Task: estimate the DD-RSH-CAM with spin-orbit coupling result for Mg3WO6 (R-3).
Answer: calculated Eg^dir − Eg (DD-RSH-CAM) 0.12 eV

Q: What does DD-RSH-CAM with spin-orbit coupling give for CaHgO2 (R-3m)?
A: The calculated Eg^dir − Eg (DD-RSH-CAM) is 0.44 eV.

Task: estimate the DD-RSH-CAM with spin-orbit coupling result for carlinite (dithallium sulfide).
Answer: calculated Eg^dir − Eg (DD-RSH-CAM) 0.14 eV

Q: What does DD-RSH-CAM with spin-orbit coupling give for stannite CZGeS?
A: The calculated Eg^dir − Eg (DD-RSH-CAM) is 0.00 eV.